1. AgSSeY (space group Cmm2, orthorhombic): LDA+SOC directional harmonic mean hole mass ⟨1/m_h*⟩⁻¹ 0.573 m_0
2. KMg4SbBi2 (space group P4/mmm), +2.4% uniaxial strain along [001], other dimensions held: PET-OMAD-S (machine-learned potential) lowest optical-branch frequency at the BZ center (negative for an imaginary mode) 41.73 cm^-1
3. Cd3HgSSeTe2 (space group Amm2, orthorhombic): SCAN (remark: doubtful: it includes the strain energy of another functional's geometry) ΔE_f -0.5 eV per atom
4. AuGaZr4 (space group I422, tetragonal): SG4 V/N 20 A^3/atom